Simulation summary

orthorhombic Mg6GeO8 in Cmcm, orthorhombic / HSE06 / total magnetic moment per atom 0.00 μB/atom